First-principles data

We ran r2SCAN ΔSCF on r2SCAN+rVV10 geometries on a Mo atom (in Cl2MoO; bonded to O and 2 Cl, and to 3 Al of the surface) of the adsorbed product of the step MoO2Cl2 → MoOCl2* + O* on bare (111)-oriented aluminum surface (adsorbate coverage of 0.91 per nm²) (remark: its lab check passed, but had no case like this; its calibration, in a metal, may not carry over; the product may have lower forms; about the mean of a spin-split line; less sure for a transition metal in a compound) and found that its core-level Mo 3d5/2 binding energy (from the Fermi level, calibrated to one measured line) is 228.37 eV.
We ran PBEsol ΔSCF on r2SCAN+rVV10 geometries on a surface Mo atom (bonded to 10 Mo, and to 2 C of the adsorbate; level with the adsorbate-free surface's top heavy atom; one of 2 alike) beside reacted C2H4 (split into C2H2 (on Mo) and 2 × H (on Mo)) on bare (110)-oriented molybdenum surface (adsorbate coverage of 0.89 per nm²) (remark: other products may be lower) and found that its core-level Mo 3d5/2 binding energy (from the Fermi level, calibrated to one measured line) is 227.72 eV and its core-level Mo 3d5/2 binding-energy shift (relative to the substrate's own line) is -0.18 eV.
When a Mo atom (bonded to O and 4 Cl, and to Si and Ni of the surface) of intact adsorbed MoOCl4 on bare (010) surface of NiSi (space group Pnma, b < a and b < c) (adsorbate coverage of 0.89 per nm²) is calculated with RPBE ΔSCF on r2SCAN+rVV10 geometries (remark: its lab check passed, but had no case like this; the thin slab distorts; the surface is metastable, as it has a lower form; its calibration, in a metal, may not carry over; at best metastable, as a reacted form is lower; less sure for a transition metal in a compound), the core-level Mo 3d5/2 binding energy (from the Fermi level, calibrated to one measured line) is 228.80 eV.
We ran PBEsol ΔSCF on r2SCAN+rVV10 geometries on a Mo atom (in ClMoO2; bonded to 2 O and Cl, and to 3 O of the surface) of the adsorbed product of the step MoO2Cl2 → MoO2Cl* + Cl* on pristine rutile TiO2(110) (adsorbate coverage of 0.87 per nm²) (remark: its lab check passed, but had no case like this; its calibration, in a metal, may not carry over; the product may have lower forms; less sure, as electrons probably drifted into a level that the hole pulls down; functionals disagree widely; less sure for a transition metal in a compound) and found that its core-level Mo 3d5/2 binding energy (from the vacuum level of the adsorbate-free surface, calibrated to one measured line) is 237.70 eV.
When a Mo atom (bonded to O and 4 Cl) of gaseous tetrachlorooxomolybdenum (MoOCl4) (one molecule in free space) is calculated with RPBE ΔSCF on r2SCAN+rVV10 geometries (remark: its lab check passed, but lacked some of these elements; its calibration, in a metal, may not carry over; functionals disagree widely; less sure for a transition metal in a compound), the core-level Mo 3d5/2 binding energy (from the vacuum level, calibrated to one measured line) is 239.56 eV.
When a Mo atom (bonded to 2 O and 2 Cl, and to 2 Cu of the surface) of intact adsorbed MoO2Cl2 on bare Cu(111) (coverage 1.14 per nm²) is calculated with r2SCAN ΔSCF on r2SCAN+rVV10 geometries (remark: its lab check passed, but had no case like this; partly dissociated, with a bond stretched by over 18%; its calibration, in a metal, may not carry over; at best metastable, as a reacted form is lower; less sure for a transition metal in a compound), the core-level Mo 3d5/2 binding energy (from the Fermi level, calibrated to one measured line) is 229.57 eV.
We ran PBEsol ΔSCF on r2SCAN+rVV10 geometries on a Mo atom (in C8H19MoN2O; bonded to 2 N and O, and to O of the surface) of the adsorbed product of the step O-Mo(NtBu)2(NMe2)* + H2O → O-Mo(NtBu)2(OH)* + HNMe2 (earlier: Mo(NtBu)2(NMe2)2 binds at O-H and loses NMe2 as HNMe2) on OH-terminated α-cristobalite SiO2(101) bearing 4.9 single Si–OH groups per square nanometer (adsorbate coverage of 0.61 per nm²) (remark: its lab check passed, but had no case like this; its calibration, in a metal, may not carry over; the product may have lower forms; less sure for a transition metal in a compound) and found that its core-level Mo 3d5/2 binding energy (from the vacuum level of the adsorbate-free surface, calibrated to one measured line) is 236.39 eV.
When a Mo atom (bonded to 10 Mo at 2.59 to 3.26 Å and 2 Hf at 2.96 to 3.55 Å; in the electrode's outer plane) in a stack of monoclinic HfO2(010) between Mo(110) electrodes is calculated with r2SCAN ΔSCF (remark: atoms' shifts narrowly missed their lab check; one small model of the interface), the core-level Mo 3d5/2 binding energy (from the Fermi level, calibrated to one measured line) is 227.78 eV and the core-level Mo 3d binding-energy shift (relative to the mean line inside the electrode) is -0.36 eV.
When a Mo atom (bonded to 2 O and 2 Cl, and to O of the surface) of intact adsorbed MoO2Cl2 on Ir(111)-(2×2) with 0.25 ML of O in fcc sites (adsorbate coverage of 0.98 per nm²) is calculated with RPBE ΔSCF on r2SCAN+rVV10 geometries (remark: its lab check passed, but had no case like this; its calibration, in a metal, may not carry over; a bond of the surface opens; less sure for a transition metal in a compound), the core-level Mo 3d5/2 binding energy (from the Fermi level, calibrated to one measured line) is 230.00 eV.
When a Mo atom (in ClMoO2; bonded to 2 O and Cl, and to 3 O of the surface) of the adsorbed product of the step O-H* + MoO2Cl2 → O-MoO2Cl* + HCl on 4H-SiC(0001) surface with one OH bonded to each topmost Si atom (adsorbate coverage of 1.02 per nm²) is calculated with HSE06 ΔSCF on r2SCAN+rVV10 geometries (remark: its lab check passed, but had no case like this; an idealized termination; its calibration, in a metal, may not carry over; the product may have lower forms; less sure, as electrons probably drifted into a level that the hole pulls down; functionals disagree widely; less sure for a transition metal in a compound), the core-level Mo 3d5/2 binding energy (from the vacuum level of the adsorbate-free surface, calibrated to one measured line) is 237.80 eV.
We ran HSE06 ΔSCF on r2SCAN+rVV10 geometries on a Mo atom (bonded to 4 N) of gaseous bis(tert-butylimido)bis(dimethylamido)molybdenum (Mo(NtBu)2(NMe2)2) (isolated molecule) (remark: its lab check passed, but lacked some of these elements; its calibration, in a metal, may not carry over; less sure for a transition metal in a compound) and found that its core-level Mo 3d5/2 binding energy (from the vacuum level, calibrated to one measured line) is 235.75 eV.
We ran HSE06 ΔSCF on r2SCAN+rVV10 geometries on a Mo atom (bonded to 2 O and 2 Cl, and to 2 O of the surface) of intact adsorbed MoO2Cl2 on amorphous HfO2 with 6.7 OH per nm² (coverage 0.84 per nm²) (remark: its lab check passed, but had no case like this; one small patch, and a learned potential made the glass; its calibration, in a metal, may not carry over; less sure, as electrons probably drifted into a level that the hole pulls down; functionals disagree widely; less sure for a transition metal in a compound) and found that its core-level Mo 3d5/2 binding energy (from the vacuum level of the adsorbate-free surface, calibrated to one measured line) is 238.20 eV.